r2SCAN run on Ni6AuCu2Sn3 (space group I4/mmm), neutral Sn-on-Cu antisite, 24-atom cell finished: electronic DOS in a window of about ±0.4 eV centered on the Fermi energy = 0.492 states/eV per atom